Calculated properties

## InSb0.3125As0.6875/Ga0.4375In0.5625Sb (substrate: InSb0.3125As0.6875(001))
HSE06 + SOC results
remark: a layer has next to no gap
ΔEc (second layer relative to the first layer): 0.619 eV
ΔEv (first layer relative to the second layer): -0.404 eV
calculated band gap Eg of the second layer: 0.220 eV